Simulation summary

Crystal	System	Method	Remark	Smallest-magnitude principal value of the ¹⁸¹Ta hyperfine coupling tensor [MHz]	¹⁸¹Ta principal hyperfine constant of second-largest magnitude [MHz]	Tantalum-181 principal hyperfine parameter of greatest magnitude [MHz]
monoclinic HfO$_{2}$	complex of Ta on the Hf site and H at an interstitial site, charge +1, spin 1/2, about C1 symmetry, nucleus: Ta with 7 O at 2.06 to 2.19 Å and 1 H at 2.35 Å, part of the defect and with the most spin	HSE06 hybrid DFT	transition-metal guests' couplings missed their lab check; this charge is never the stable one; much of the isotropic part may be the PAW potential's error; the PAW potential made test molecules' isotropic parts too large; the orbital term is left out, and may be large; the isotropic part lacks core polarization; in a test radical the isotropic part was over 25% off the all-electron value	-376	-428	-610